Computed values

Compound; Symmetry; Case; Theory; Remark; Result; measured
Be4TeO7; F-43m, no. 216; -; B1WC; -; theoretical band gap 3.22 eV; -
Ti3Sn; Cmcm; -; DFT (PBEsol); -; volume 17.3 Å³ per atom; -
HfCuTlSe3; Cmcm, no. 63; -; HSE03; -; theoretical smallest direct gap 1.011 eV; -
RuNb2; I4/mmm, no. 139; -; DFT (PBEsol); -; "elastic constant C13 162.8 GPa; elastic constant C33 347.7 GPa; elastic constant C44 72.01 GPa; Drude plasma energy (mean over directions) 5.807 eV; Drude plasma energy (in the basal plane) 6.051 eV; Drude plasma energy (along c) 5.283 eV"; -
ordered PbS0.25Se0.5Te0.25; R3m, no. 160; -; optB88-vdW; doubtful: it includes the strain energy of another functional's geometry; formation energy -0.61 eV per atom; -
Sc2CuO; R3m, no. 160; -; DFT (PBEsol); -; volume 14.2 Å³ per atom; -
ordered Nb0.5Ta0.5Mo2; Cmmm, no. 65; -; DFT-LDA; -; volume 15.8 Å³ per atom; -
CaMgO2; Pmmn; +2.4% biaxial strain in the (001) plane; HSE06 hybrid DFT; -; theoretical band gap 5.57 eV; -
TaNb3B3C; Cm; -; PET-OMat-S (machine-learned potential); -; elastic Debye temperature 613.1 K; -
GaBP2; R3m, no. 160; -; r2SCAN meta-GGA; -; electron effective mass 0.31 electron masses; -
CaY2Cu2Au; I4mm; -; r²SCAN+D3(BJ)-ATM; -; volume 21.7 Å³ per atom; -
NaInHfF6; P312; -; PET-MAD-S 1.6 (machine-learned potential); -; lowest optical phonon at the zone centre (negative if imaginary) 44.76 cm⁻¹; -
Cu2SiS3; Imm2, no. 44; -; DFT-LDA; doubtful: it includes the strain energy of another functional's geometry; formation energy -0.56 eV per atom; -
Ag2BeGeTe4; I-42m, no. 121; -; r2SCAN meta-GGA; -; lowest optical phonon at the zone centre (negative if imaginary) 37.79 cm⁻¹; -
RhTeS2; C2/m, no. 12; -; N12; without LO-TO splitting; highest zone-center phonon 356 cm⁻¹; -
CuAuIrTi; Pmmm, no. 47; on the lattice of TiIrRhCu; DFT (PBEsol); -; phonon-limited resistivity at 300 K 20.2 μΩ cm; -
ZrTaS3Te; P3m1, no. 156; -; optB86b-vdW; -; theoretical band gap 0.00 eV; -
Ag5Si; P-62m; -; HSE06 hybrid DFT; -; density of states within about 0.2 eV of the Fermi level 0.301 states/eV per atom; -
ordered In0.75Al0.25P0.75As0.25; Pmm2, no. 25; -; EV93; -; theoretical smallest direct gap 1.372 eV; -
ZrHf2CN2; P3m1, no. 156; +3% uniaxial strain along [11-20]; DFT-LDA; -; density of states within about 0.2 eV of the Fermi level 0.275 states/eV per atom; -
ordered Ta0.5Nb0.5N; Pmma, no. 51; -; PET-OMat-S (machine-learned potential); -; bulk modulus 338 GPa; -
VRb2F4; I4/mmm, no. 139; -0.5% biaxial strain in the (001) plane; r²SCAN+D3(BJ); -; volume 16.7 Å³ per atom; -
sodium bifluoride (NaHF2); Pnnm, no. 58; -; DFT (PBEsol); -; "mean electronic relative permittivity 1.783; long-wavelength refractive index (mean over directions) 1.335"; NaHF2 (R-3m): refractive index = 1.26 (at 589 nm, middle principal value)
Zn2CdSe2Te; Cmc21, no. 36; -; r2SCAN meta-GGA; -; formation energy -0.72 eV per atom; -